At the OFR2 level, W3IrPt2 in P4/mmm (on the lattice of Nb3IrPt2) shows a calculated band gap of 0.00 eV.
According to HSE06+D3(BJ), PtPdSe4 in #12 (-0.75% (100) biaxial strain) has a calculated band gap of 0.00 eV.
According to DD-RSH-CAM, Ga2SiSe in #122 has a calculated band gap of 1.79 eV.
According to HSE06 hybrid DFT, RbLi2YCl6 in R-3 (+3.6% shear strain between [0001] and [1-100]) has a calculated band gap of 6.74 eV.